When a struck Ga lattice atom in gallium phosphide (GaP) (space group F-43m) (bonded to 4 P, 144-atom cell at 0 K, kicked about 3° off [-1-1-1], 68° from pointing at a bonded neighbour, on a line that passes 2.1 Å from the P atom 4.0 Å ahead, one trajectory after a recoil of 9.95 eV) is calculated with PBEsol on r2SCAN geometries (remark: not checked against measurements), the E_stored (relaxed defect configuration) is 5.56 eV.

We ran HISS on La(Hf) in hafnium oxide (HfO₂) (space group Pca2₁) (net spin 3 μB at charge +2 and 2 μB at charge +1) (remark: the same atoms are lower as another defect; the spin is unsure; such values missed their lab check) and found that its vertical emission energy for radiative electron capture at charge state +2 is 4.69 eV and its E_abs for hole photoemission to the valence band from q = +2 (vertical) is 2.28 eV.

When the band of the symmetric Al-C stretch of CH3 bonded to Al (one mode per cell) at the reacting site after the step Hf-O-H* + AlMe3 → Hf-O-AlMe2* + CH4 (earlier: HfCl4 binds at O-H and loses Cl as HCl, then H2O replaces the grafted group's Cl with OH, releasing HCl (three times)) on SiO₂(101) (α-cristobalite, 4.9 single silanols/nm²) (1.6 nm² cell) is calculated with r2SCAN+rVV10 (remark: the product may have lower forms), the average length of the bonds undergoing the stretching vibration is 1.964 Å, the Cartesian harmonic force constant k coupling the two atoms along their bond is 11.6 eV/Å² and the relative contribution of the named vibration to the band is 73 %.

We ran optB88-vdW//rev-vdW-DF2 on the dissociation of adsorbed SiIOCH(CH₃)₂ into adsorbed SiOCH(CH₃)₂ and I on the Si/Ti-terminated Ti₅Si₃(0001) surface (remark: the same calculation in rev-vdW-DF2 missed its lab check; the program warned about an electronic state) and found that its activation energy from the adsorbed reactant is 0.86 eV.

We ran r2SCAN with half a core hole on an O atom (neighbours In at 2.11 Å (which has 5 O), In at 2.16 Å (6 O), In at 2.31 Å (6 O), In at 2.36 Å (6 O)) in amorphous In-Zn oxide (In:Zn = 5:1) (defect-free, quenched sample 3, 1 eV broadening, energy scale calibrated to ZnO's measured peak) (remark: such values missed their lab check; a learned potential made the glass) and found that its O K-edge absorption onset at a cross section of 0.25 Mb is 531.24 eV, its centre of gravity of the oxygen K-edge X-ray absorption spectrum over 528–548 eV is 538.11 eV, its 1st peak energy in O K-XANES (of 2 peaks) is 533.8 eV and its O K-edge absorption peak energy (2nd of 2 peaks) is 538.4 eV.

We ran r2SCAN on an O atom (bonded to 2 In and 2 Zn; 2.66 Å from the defect) at an O vacancy (charge +2; the missing O was bonded to 1 In and 3 Zn; nearest metals Zn at 1.9 Å, Zn at 2.1 Å, In at 2.5 Å, Zn at 2.6 Å and Zn at 3.1 Å) in amorphous oxide with a metal composition of In:Ga:Zn = 2:1:3 (remark: not checked against measurements; a learned potential made the glass; without the cell's charged background, about 0.2 eV higher per unit of positive charge; with the core hole its sign may differ) and found that its initial-state oxygen 1s core-electron binding energy minus its mean value in the film without defects is -0.33 eV and its O 1s BE shift (initial state only, same atom, defective minus pristine) is -0.10 eV.

When an O vacancy near the o-HfO₂(100)/a-Al₂O₃ interface (4.2 Å into the amorphous Al2O3 from interface 1, at a site bonded to 3 Al) is calculated with HSE06 (remark: one site in one model; shallow levels aren't counted; a lower structure may be missing), the stable charge q for EF at the VBM of orthorhombic HfO₂ is 2 e and the lowest-formation-energy charge state at the CBM of orthorhombic HfO₂ is 0.00 e.

When one CO2 molecule in amorphous As₂Se₃ network (at one cell's bottleneck, centred 1.16 Å from the nearest atom of the undisturbed glass, closest contact O to As 2.84 Å) is calculated with r2SCAN+rVV10 (remark: a learned potential made the glass), the hop distance over the barrier is 4.1 Å, the largest net host-atom displacement for the hop across the barrier is 2.3 Å, the hopping barrier for that one jump from its shallower minimum, using coarser settings is 0.36 eV and the saddle-point energy of that single hop relative to its lower-energy endpoint (lower-precision settings) is 0.70 eV.